Simulation summary

Si on Hf's site near the interface of monoclinic HfO2(001) on amorphous SiO2, site bonded to 7 O atoms, 3.9 Å on the monoclinic HfO2 side of interface 1; r²SCAN (remark: one site in one model; includes a wider rearrangement of the stack; involves a charge at which the stack's own anions bond to each other; the same calculation in HSE06 missed its lab check); +2/0 transition energy with respect to the valence-band top of monoclinic HfO2: 0.77 eV